compound & symmetry & system & method & remark & result \\
\hline
neutral Tc atom interacting with a neutral I atom in vacuum & - & lowest state found, referenced to the free atoms & scalar-relativistic ωB97M-V & not checked against measurements & pair potential V(r) at r = 0.35 Å 8708.0 eV; pair potential V(r) at r = 0.4 Å 5999.1 eV; pair potential V(r) at r = 0.45 Å 4327.2 eV; pair potential V(r) at r = 0.5 Å 3221.6 eV; pair potential V(r) at r = 0.6 Å 1846.5 eV; pair potential V(r) at r = 0.7 Å 1067.2 eV \\
(2×1)-reconstructed Si(100) carrying one F on every dimer atom & - & etch step F(g) → F (on its neighbour Si), with the surface's Si-Si parted (the first reaction of F• near the Si-Si back bond of (*Si)2SiF2; once the site has reacted with 1 F2), lateral cell area of 1.18 nm² & HSE06-D3(BJ)//r2SCAN+rVV10 with a ωB97M-V cluster correction & not checked against measurements & reaction energy with the separated reactants as the zero of energy -3.01 eV \\
perovskite CaTiO3 with 1 Ge for Ti in 8 formula units & - & stress-free, space group P-1, pseudocubic axes a ≤ b ≤ c, single domain at 0 K and fixed strain & r2SCAN+rVV10 with PBEsol's Born charges and ε∞ & this method missed its lab check; functionals disagree over twofold along one direction; r2SCAN+rVV10 overestimates undoped CaTiO3's permittivity & mean static relative permittivity 197; static relative permittivity along the a axis 155; b-axis static dielectric constant 211; static ε$_{r}$ along c 224 \\
baddeleyite-type hafnium(IV) oxide & - & $\mathrm{Sn_{Hf}}$–$\mathrm{V_{O}}$ center, 3-fold Hf-coordinated O site, mean distance 2.08 Å, total magnetic moment 1 μB for q = -1 and 0 μB for q = -2 & DD-r2SCAN & such values missed their lab check & vertical transition energy for radiative electron capture, initial charge state -1 0.19 eV; E$_{opt}$ (vertical), electron photoionization to the conduction band from charge -2 1.74 eV \\
Ni$_{2}$Si (dinickel silicide) & #62 & off-center H_Ni, 4c Ni position, closest atom Si at 2.32 Å & RPBE + defect scattering theory & not checked against measurements & Tr(Δρ$_{0}$)/(3c) (c → 0) 11.3 μΩ cm per at.% \\
gaseous BF3(py) & - & name: trifluoro(pyridine)boron & binary-encounter-Bethe (BEB) theory on Hartree-Fock orbitals with an ωB97M-V threshold & not checked against measurements & σ$_{ion}$ (total, electron impact, 12 eV) 0.131 Å²; σ$_{ion}$ (total, electron impact, 15 eV) 0.757 Å²; σ$_{ion}$ (total, electron impact, 20 eV) 2.75 Å²; σ$_{ion}$ (total, electron impact, 30 eV) 7.34 Å²; σ$_{ion}$ (total, electron impact, 50 eV) 12.2 Å²; σ$_{ion}$ (total, electron impact, 70 eV) 14.0 Å² \\
HfCl$_{4}$ on Ru(0001) precovered with 0.25 ML O in hcp sites, (2×2) cell & - & molecular adsorbate, areal density 0.99 nm⁻² & vdW-DF2 & - & closest bonding distance of adsorbate Hf to surface O 2.10 Å \\
dissociation of IrO(chd)* into IrO* and chd* on Ir(211) & - & chd: 1,3-cyclohexadiene & r2SCAN+rVV10//rev-vdW-DF2 & this method puts whole depositions too far uphill & energy change of the surface reaction, each species adsorbed on its own -1.24 eV \\
bare TiN(100) surface & - & N atom (in C2H6N; bonded to 2 C, and to Ti of the surface) of the adsorbed product of the step SiMe3(NMe2) → SiMe3* + NMe2*, adsorbate coverage of 0.86 per nm² & r2SCAN ΔSCF on r2SCAN+rVV10 geometries & not checked against measurements; the product may have lower forms; the hole is probably overscreened in this small cell & N 1s core-level shift vs. N bound to 2 C and Si in gas-phase DMATMS after adding the work function of the adsorbate-free surface -3.04 eV; N 1s final-state shift relative to N bonded to 2 C and Si in gas-phase DMATMS (vacuum-referenced by adding the adsorbate-free surface's work function) -2.63 eV \\
p(2×1)-O/Mo(110) (0.5 ML, threefold hollow) & - & surface Mo atom (bonded to H, 2 O and 10 Mo; 1.1 Å below the adsorbate-free surface's top heavy atom) beside reacted SiH3(NiPr2) (split into C6H16NSi (on O) and H (on Mo)), adsorbate coverage of 0.89 per nm² & r2SCAN ΔSCF on r2SCAN+rVV10 geometries & its lab check passed, but had no case like this; other products may be lower & Fermi-referenced Mo 3d5/2 XPS binding energy calibrated to a single measured peak 228.18 eV; E$_{B}$(Mo 3d5/2) − E$_{B}$(substrate Mo 3d5/2) 0.28 eV; Mo 3d5/2 BE shift from the substrate line (initial-state part only) 0.40 eV; screening component of the substrate-referenced molybdenum 3d5/2 binding-energy shift -0.12 eV \\
amorphous InGaZnO4 & - & O atom (bonded to 3 Ga at 1.85 to 1.99 Å), defect-free, quenched sample 2 & r2SCAN with semicore states & such values missed their lab check; a learned potential made the glass & ¹⁷O quadrupolar coupling constant C_Q -2.89 MHz \\
gaseous Nb(OMe) & - & name: methoxoniobium & binary-encounter-Bethe (BEB) theory on Hartree-Fock orbitals with an ωB97M-V threshold & not checked against measurements; Hartree-Fock's electronic state may differ from DFT's & σ$_{ion}$ (total, electron impact, 50 eV) 10.1 Å²; σ$_{ion}$ (total, electron impact, 70 eV) 10.4 Å²; σ$_{ion}$ (total, electron impact, 100 eV) 9.96 Å²; σ$_{ion}$ (total, electron impact, 200 eV) 7.87 Å²; σ$_{ion}$ (total, electron impact, 500 eV) 4.64 Å²; σ$_{ion}$ (total, electron impact, 1000 eV) 2.82 Å² \\
OH⁺ + Ge(OH) + 2e⁻ fragmentation channel of gas-phase Ge(OH)$_{2}$ under electron impact & - & - & B2GP-PLYP-D3(BJ)//ωB97X-D3(BJ) & not checked against measurements & thermochemical reaction threshold ΔE(0 K) 17.46 eV \\
gaseous AlCl & - & name: aluminium monochloride & ωB97X-D3(BJ) & - & Al–Cl distance 2.139 Å \\
AlCl3I adsorbed on Al-terminated γ-TiAl(110) & - & - & rev-vdW-DF2 & some starts fell apart, so it may be short-lived & total net Bader charge summed over the adsorbate atoms -0.90 e; change in work function due to adsorption of one adsorbate per 1.37 nm² 0.70 eV; wavenumber of the stiffest harmonic adsorbate mode 535 cm-1 \\
GaN (gallium mononitride) & - & $\mathrm{O_{N}}$–$\mathrm{N_{i}}$ center, lowest-energy structure taken separately for each charge & HSE06 hybrid DFT & not checked against measurements & P$_{min}$ (q = 0), lowest principal value of the elastic dipole tensor P$_{ij}$ (P > 0 for expansion) 7.0 eV; second-largest principal component of the elastic dipole tensor for charge state 0 (positive if the defect expands the lattice) 12.5 eV; elastic dipole tensor, max. principal value (q = 0, > 0 for expansion) 19.2 eV \\